Calculated properties

the reaction NH* → H* + N* on Sc/Si-terminated ScSi(010) (axes c < a < b) by rev-vdW-DF2 (remark: not checked against measurements; the program warned about an electronic state) -> energy of reaction with all species adsorbed separately 0.07 eV
elementary step AlHF* → AlF* + H* on the Al-terminated (110) surface of γ-TiAl by r²SCAN+rVV10//rev-vdW-DF2 (remark: this method puts whole depositions too far uphill; the slab's lower magnetic state isn't used) -> energy of reaction with all species adsorbed separately -0.43 eV
reaction SiCH3* → CH3* + Si* on Ru/Si-terminated CsCl-type RuSi(110) by RPBE//rev-vdW-DF2 (remark: not checked against measurements) -> energy of reaction with all species adsorbed separately 1.21 eV
F-covered monoclinic HfO₂(1̄11), 18.3 F atoms/nm², ligand transfer F* + NbCl5 → Cl* + NbFCl4, which hands Cl to a top Hf atom (originally bonded to 5 F and 3 O), cell area 1.31 nm² by ωB97M-V//r²SCAN+rVV10 (remark: not checked against measurements; the product has a lower form; the starting site has a lower form; the surface is metastable, as it has a lower form) -> energy of reaction between the separated reactants and the separated products 0.55 eV, desorption energy (E_des) of the gas-phase product 1.57 eV
AlN(0001), with NH2 on three in four of the top Al atoms and NH3 on the rest, reaction N-H* + Hf(OtBu)4 → N-Hf(OtBu)3* + tBuOH (Hf(OtBu)4 = tetrakis(tert-butoxo)hafnium), 1.00 nm² cell by rev-vdW-DF2//r²SCAN+rVV10 (remark: not checked against measurements; the polar slab has an unscreened field) -> reaction energy to the adsorbed products, relative to the separated reactants 0.33 eV, E(separated products) − E(separated reactants) 0.48 eV, reaction energy between isolated reactants and isolated products, surface annealed -0.90 eV, product desorption energy 0.14 eV
reaction star-C4* → CCC* + C* on Al/Rh-terminated RhAl(110), star-C4: three bare carbon atoms around a fourth by rev-vdW-DF2 (remark: not checked against measurements) -> energy of reaction with all species adsorbed separately -0.57 eV
reaction Ti(CH3CH(CH3)OH)N* → TiN* + CH3CH(CH3)OH* on N/Ti-terminated TiN(100) by RPBE//rev-vdW-DF2 (remark: this method puts whole depositions too far uphill) -> energy of reaction with all species adsorbed separately 0.55 eV
c-[C(CHCH)CHCHCHCHCH]* + O* → c-[C(CHCH)CCHCHCHCH]* + OH* on Mo(321) by RPBE//rev-vdW-DF2 (remark: not checked against measurements) -> energy of reaction with all species adsorbed separately 0.79 eV
dissociation of adsorbed COH into adsorbed CO and H on Co(0001) by RPBE//rev-vdW-DF2 (remark: not checked against measurements) -> energy of reaction with all species adsorbed separately -0.91 eV
SiOCH, modeled as methylated amorphous SiO₂ with 2.8 Si-CH₃ and 1.4 OH per nm², reaction O-[C4H12NSi]* + RuCp2 → O-Ru(C5H5)* + [C4H12NSi]C5H5 (RuCp2 = bis(cyclopentadienyl)ruthenium) at a full inhibitor layer of bis(dimethylamino)dimethylsilane (bound by SiMe2(NMe2)2 + H* → SiC4H12N* + C2H7N; 0.7 per nm²), supercell area of 1.45 nm² by ωB97M-V//r²SCAN+rVV10 (remark: not checked against measurements; one patch of a glass that a learned potential made; the slab may have a lower form) -> reaction energy to the adsorbed products, relative to the separated reactants 2.53 eV, E(separated products) − E(separated reactants) 3.77 eV
the reaction Al(CH3CH(CH2)CH3)(Cp)* → Al(Cp)* + CH3CH(CH2)CH3* on Al/Sc-terminated Al3Sc(111) by rev-vdW-DF2 (remark: this method puts whole depositions too far uphill) -> energy of reaction with all species adsorbed separately -0.05 eV
Langmuir-Hinshelwood step hfac* + H₂O* → Hhfac* + OH* on Cu(111), Hhfac: hexafluoroacetylacetone (enol), hfac: hexafluoroacetylacetonate by rev-vdW-DF2 (remark: not checked against measurements) -> energy of reaction with all species adsorbed separately 0.11 eV
the reaction CH3CH2CH2C* → CH3CH2CHC* + H* on Ru(10-11) by r²SCAN+rVV10//rev-vdW-DF2 (remark: not checked against measurements) -> energy of reaction with all species adsorbed separately -0.10 eV
hydrogenated a-SiCN containing 39 atom % H (Si₃₆N₂₂C₂₈H₅₄ supercell), reaction Si-C + NH3 → Si-NH2 + H-C of one molecule with one Si-C bond, attack on Si bonded to 1 N and 3 C, cleaving one typical 1.9 Å bond to C that carries 1 H and 3 Si, at 104°, 110° and 121° to that bond by PBE0-D3(BJ) on r²SCAN+rVV10 geometries (remark: the same calculation in r2SCAN+rVV10 missed its lab check on reaction energies; the glass is a bond-switching model) -> ΔrE relative to the infinitely separated molecule and glass, negative if exoergic 1.70 eV
the reaction OSiO* → SiO* + O* on Si-terminated Mo3Si(110) by RPBE//rev-vdW-DF2 (remark: not checked against measurements) -> energy of reaction with all species adsorbed separately 0.61 eV
the reaction cyclo[CCH(O)CHCH2CHCH]* → cyclo[CCH(O)CHCHCHCH]* + H* on Ir(211) by r²SCAN+rVV10//rev-vdW-DF2 (remark: not checked against measurements) -> energy of reaction with all species adsorbed separately -0.38 eV